According to PBE, NdRu2Ga2B (P4/mmm, #123) has a density ρ of 8.40 g/cc, a formation energy ΔEcp relative to the most competing phases of -88 meV atom⁻¹ and an electronic density of states at the Fermi level N(EF) of 0.33 per eV per atom.
At the r²SCAN+rVV10 level, chalcostibite CuSbS2 shows a density ρ of 5.04 g/cc, a formation energy ΔEcp relative to the most competing phases of 2 meV atom⁻¹ and a cohesive energy of the solid of 3.60 eV per atom. Experiment gives it a density of 4.95 g/cm³ (chalcostibite).
According to r2SCAN, Zr5CuIn3 (P63/mcm) has a density ρ of 7.44 g/cc, a formation energy ΔEcp relative to the most competing phases of 39 meV atom⁻¹, a cohesive energy of the solid of 4.72 eV per atom and an electronic density of states at the Fermi level N(EF) of 0.97 per eV per atom.
At the PBE level, V2Fe4BeSi (P4/mmm, #123) shows a density ρ of 7.06 g/cc, a formation energy ΔEcp relative to the most competing phases of -71 meV atom⁻¹, a cohesive energy of the solid of 5.27 eV per atom and an electronic density of states at the Fermi level N(EF) of 0.07 per eV per atom.
At the r2SCAN level, KTcTlH9 (P3m1, #156) shows a density ρ of 3.98 g/cc, a formation energy ΔEcp relative to the most competing phases of 91 meV atom⁻¹ and a cohesive energy of the solid of 2.57 eV per atom.
At the PBE level, SnSe (P2_13, #198) shows a density ρ of 4.84 g/cc, a formation energy ΔEcp relative to the most competing phases of 202 meV atom⁻¹ and a cohesive energy of the solid of 3.13 eV per atom. Experimentally, SnSe (Pnma) has a cohesive energy of 619 kJ/mol (heats of formation). Experimentally, SnSe (orthorhombic, Pnma) has a density of 6.179 g/cm³ (300 K).
At the r²SCAN+rVV10 level, Sn2P2S6 (Pc) shows a density ρ of 3.27 g/cc, a formation energy ΔEcp relative to the most competing phases of 26 meV atom⁻¹ and a cohesive energy of the solid of 3.65 eV per atom. Experimentally, Sn2P2S6 (Pc) has a density of 3.574 g/cm³ (monoclinic, single crystal, calculated from X-ray cell).
According to PBE, Ni2Mn5O12 (P-1, #2) has a density ρ of 5.07 g/cc and a cohesive energy of the solid of 4.98 eV per atom.
At the r²SCAN+rVV10 level, Tl2HfSe3 (P2_1/m, #11) shows a density ρ of 8.22 g/cc, a formation energy ΔEcp relative to the most competing phases of -10 meV atom⁻¹ and a cohesive energy of the solid of 4.28 eV per atom.
At the r²SCAN+rVV10 level, Rb2GeBr6 (P-3m1, #164) shows a density ρ of 4.22 g/cc, a formation energy ΔEcp relative to the most competing phases of 44 meV atom⁻¹ and a cohesive energy of the solid of 2.84 eV per atom.
At the r2SCAN level, Na2BeH4 (Fddd, #70) shows a density ρ of 1.26 g/cc, a formation energy ΔEcp relative to the most competing phases of 24 meV atom⁻¹ and a cohesive energy of the solid of 2.47 eV per atom.
According to PBE, TiCoGa (Pnma, #62) has a density ρ of 6.99 g/cc, a formation energy ΔEcp relative to the most competing phases of 60 meV atom⁻¹, a cohesive energy of the solid of 4.75 eV per atom and an electronic density of states at the Fermi level N(EF) of 0.66 per eV per atom.
According to r2SCAN, Sr2CrMoO5 (I4mm, #107) has a density ρ of 5.59 g/cc, a formation energy ΔEcp relative to the most competing phases of 200 meV atom⁻¹, a cohesive energy of the solid of 5.46 eV per atom and an electronic density of states at the Fermi level N(EF) of 0.15 per eV per atom.
At the r2SCAN level, Ti2Cu5In (P4/mmm) shows a density ρ of 7.75 g/cc, a cohesive energy of the solid of 3.86 eV per atom and an electronic density of states at the Fermi level N(EF) of 0.69 per eV per atom.
At the r²SCAN+D4 level, LuI3 (R-3, #148) shows a density ρ of 5.52 g/cc and a formation energy ΔEcp relative to the most competing phases of -344 meV atom⁻¹. In the lab, it shows a density of 5.68 g/cm³.
According to PBE, Pt2Al5O10H3 (R-3m, #166) has a density ρ of 6.36 g/cc, a formation energy ΔEcp relative to the most competing phases of 20 meV atom⁻¹, a cohesive energy of the solid of 5.45 eV per atom and an electronic density of states at the Fermi level N(EF) of 0.06 per eV per atom.
According to r²SCAN+rVV10, VClF3 (Aea2, #41) has a density ρ of 2.99 g/cc, a formation energy ΔEcp relative to the most competing phases of 13 meV atom⁻¹ and a cohesive energy of the solid of 4.48 eV per atom.
At the r2SCAN level, LiH3F3(PF6) (R3, #146) shows a density ρ of 2.31 g/cc, a formation energy ΔEcp relative to the most competing phases of 38 meV atom⁻¹ and a cohesive energy of the solid of 3.78 eV per atom.
According to r²SCAN+U, BaCo2O4 (C2/m, #12) has a density ρ of 4.94 g/cc.
At the r²SCAN+rVV10 level, BaPbAu2Se4 (I222, #23) shows a density ρ of 7.49 g/cc, a formation energy ΔEcp relative to the most competing phases of 104 meV atom⁻¹ and a cohesive energy of the solid of 3.68 eV per atom.
At the r2SCAN level, BaTc2As2 (I4/mmm, #139) shows a density ρ of 7.30 g/cc, a formation energy ΔEcp relative to the most competing phases of 81 meV atom⁻¹, a cohesive energy of the solid of 4.69 eV per atom and an electronic density of states at the Fermi level N(EF) of 0.51 per eV per atom.
According to PBE, Fe3CoN (Pm-3m, #221) has a density ρ of 7.47 g/cc, a formation energy ΔEcp relative to the most competing phases of 67 meV atom⁻¹, a cohesive energy of the solid of 5.03 eV per atom and an electronic density of states at the Fermi level N(EF) of 1.05 per eV per atom.
According to r2SCAN, Ba9Mn2O9 (I4/mmm, #139) has a density ρ of 5.87 g/cc, a formation energy ΔEcp relative to the most competing phases of 59 meV atom⁻¹, a cohesive energy of the solid of 4.94 eV per atom and an electronic density of states at the Fermi level N(EF) of 0.15 per eV per atom.
According to r²SCAN+rVV10, Rb2CaCl4 (I4/mmm) has a density ρ of 2.56 g/cc, a formation energy ΔEcp relative to the most competing phases of 24 meV atom⁻¹ and a cohesive energy of the solid of 3.81 eV per atom.